VMnTl2I6 (space group R-3) by r²SCAN+U, averaged at 300 K -> direction-averaged hole mass 4.40 m₀
Mg2Li2O3 (space group P-3m1) by a calculation of effective masses (r²SCAN on HSE06's structure, without spin-orbit coupling) -> direction-averaged hole mass 2.41 m₀, electron effective mass for density of states calculations 0.47 m₀, lightest principal electron mass 0.43 m₀, effective electron mass mn* in the direction of largest mass 0.51 m₀, interband spacing to the next-higher band at the electron band edge 2.87 eV, valence-band DOS effective mass 4.93 m₀
AlAsO4 (space group Cmmm) by r²SCAN, averaged at 300 K -> direction-averaged hole mass 1.36 m₀
γ-GeSe by r²SCAN+D4, averaged at 300 K -> direction-averaged hole mass 0.54 m₀
BeWN2 (space group R3m) by r²SCAN, averaged at 300 K -> direction-averaged hole mass 0.44 m₀
Tl3SeO3F (space group R3m) by r²SCAN+rVV10, averaged at 300 K -> direction-averaged hole mass 1.02 m₀
HoLiS2 (space group R-3m) by r²SCAN+rVV10, averaged at 300 K -> direction-averaged hole mass 0.92 m₀
scheelite-type ReNaO4 by r²SCAN, averaged at 300 K -> direction-averaged hole mass 4.48 m₀